Hf₄ZrC₂N₃ [C2/m, monoclinic], (100)-oriented surface, slab thickness = 14.0 Å by PET-OMAD-S (machine-learned potential) -> surface energy per unit area 3.0 J/m^2
Zr2Sn [I4/mcm], (101) surface, 10.9 Å film by optB88-vdW (remark: doubtful: it includes the strain energy of another functional's geometry) -> surface energy per unit area 1.6 J/m^2